Calculated properties

We ran PBE on TiPtAl2 [Fm-3m] (-1% uniaxial strain along [110]) and found that its density of states within about 0.2 eV of the Fermi energy is 0.672 states/eV per atom, its mean Fermi speed is 2.887 10⁵ m/s, its DOS spin polarization near EF is 64.60 %, its maximum local spin moment is 1.322 μ_B, its energy relative to the unstrained structure is 0.674 meV per atom and its uniaxial stress (+ tensile, − compressive) is -1.443 GPa.